GdTiO3 in Pnma | Boltzmann equation in r2SCAN+U | relative coherence contribution to the lattice thermal conductivity at 300 K (r2SCAN+U) 7 % | mean fractional phonon linewidth ⟨Γ/ω⟩ at T = 300 K from r²SCAN+U 1.9 %
Ca₂AgNi₂V₂O₈(AsO₄) in Ibca | Boltzmann equation in r2SCAN+U | relative coherence contribution to the lattice thermal conductivity at 300 K (r2SCAN+U) 30 % | mean fractional phonon linewidth ⟨Γ/ω⟩ at T = 300 K from r²SCAN+U 2.3 %
Ni₄Ta₂O₉ in P3̄c1 | Boltzmann equation in r2SCAN+U | relative coherence contribution to the lattice thermal conductivity at 300 K (r2SCAN+U) 5 % | mean fractional phonon linewidth ⟨Γ/ω⟩ at T = 300 K from r²SCAN+U 2.1 %
T′-La₂CuO₄ in I4/mmm | Boltzmann equation in r2SCAN+U | relative coherence contribution to the lattice thermal conductivity at 300 K (r2SCAN+U) 4 % | mean fractional phonon linewidth ⟨Γ/ω⟩ at T = 300 K from r²SCAN+U 2.5 %